Simulation summary

rev-vdW-DF2 predicts that N_Si in TiSi2(111) (C54 phase, Si termination, depth 0.6 Å) (off-site relaxation of N, indices for a cell with a < b < c) (remark: the clean surface is partly reconstructed; metastable, as a structure with a displaced host atom lies lower) has a signed vertical distance of N above the clean slab's top atoms of -0.35 Å, an off-site relaxation distance of nitrogen of 1.16 Å, a d_min(N–Si) of 1.75 Å, a d_min(N–Ti) of 1.88 Å, a Bader effective charge of N of -1.62 e and a largest atomic displacement in the host lattice of 0.91 Å.

rev-vdW-DF2 gives interstitial nitrogen just below the ruthenium (0001) surface (weakest-bound of 6 N_ads per cell (10.5 nm⁻²) taken to its lowest-energy N_sub site ≤ 2.15 Å deep, the rest remaining N_ads) a signed vertical distance of N above the clean slab's top atoms of -1.12 Å, a d_min(N–Ru) of 1.88 Å, a minimum separation between this N and the remaining N adatoms of 3.17 Å and a Bader effective charge of N of -0.88 e.